## 2H-WSe$_2$ (space group P63/mmc) with Fe replacing 4.17% of the W atoms (6.7×10²⁰ cm⁻³), layered bulk crystal, neutral dopants repeated periodically, lattice constants of the undoped crystal (r2SCAN+rVV10), site symmetry -6m2, SOC excluded
r2SCAN on r2SCAN+rVV10 geometries results
remark: not checked against measurements; another form is close in energy, and other methods may prefer it; the valence band edge is ill-defined
mean energy of the lowest minority-spin Fe d level in the conduction band (above the valence band edge): 1.36 eV
bottom of the lowest minority-spin Fe d level in the conduction band (above the valence band edge): 1.17 eV
top of the lowest minority-spin Fe d level in the conduction band (above the valence band edge): 1.57 eV
filling of the lowest minority-spin Fe d level in the conduction band: 0.0 %
share on Fe of the lowest minority-spin Fe d level in the conduction band: 50 %